First-principles data

CeFe₂Si₂ (space group I4/mmm, no. 139) / r²SCAN / field gradient Vzz (Fe) -1.82 ×10²¹ V/m² / field gradient's asymmetry (Fe) 0.00 / field gradient Vzz (Si) 2.61 ×10²¹ V/m² / field gradient's asymmetry (Si) 0.00
Sr₂CaLaSe₄ (space group P2/m, no. 10) / r2SCAN+rVV10 / volume 28.5 Å³/atom
CrMn₂ (space group P3̄m1, no. 164) / r²SCAN / mean interband ε2 from 800 to 2500 nm 29
Cs₂Cu₃TiF₁₂ (space group P2₁/c, no. 14) / r²SCAN / nearest neighbours (Ti–F) 1.87 Å / nearest neighbours (Cu–F) 1.90 Å / nearest neighbours (Cs–F) 3.09 Å
Sc₃OsC₄ (space group C2/m, no. 12) / r²SCAN / shear modulus 131 GPa / Young's modulus 323 GPa / Poisson ratio 0.23 / density 6.71 g/cm³ / hydrostatic bulk modulus 196 GPa / universal anisotropy index 0.19
NaBa₂Cu₃S₅ (space group C2/m, no. 12) / r2SCAN shifted to the HSE06 gap / refractive index at 589 nm (at 31° from c) 2.46 / refractive index at 589 nm (along b) 2.57 / refractive index at 589 nm (at 39° from a) 2.59
La₄AuSe₂S (space group P2/m, no. 10) / r2SCAN+rVV10 / states at the Fermi level 0.79 per eV per atom
yttrium francisite (YCu₃O₂(SeO₃)₂Cl) / r2SCAN+U / formation energy -1.46 eV/atom
CaNi₂TeO₆ (space group R3, no. 146) / r2SCAN+U shifted to the HSE06 gap / refractive index at 589 nm (across c) 2.01 / refractive index at 589 nm (along c) 1.99
Y₂Ni₃PdSi₄ (space group P4̄m2, no. 115) / r²SCAN / states at the Fermi level 0.46 per eV per atom
Sr₅AgAu₂ (space group I4/mcm, no. 140) / r²SCAN / absorption of a small sphere in water (400 to 700 nm) 61 μm²/μm³ / absorption of a small sphere in water (700 to 1350 nm) 5.3 μm²/μm³
PaP₂O₆F₂ (space group P3̄m1, no. 164) / r2SCAN+rVV10 / mean Bader basin volume (Pa) 18.2 Å³ / mean Bader basin volume (P) 2.8 Å³ / mean Bader basin volume (O) 16.5 Å³ / mean Bader basin volume (F) 14.4 Å³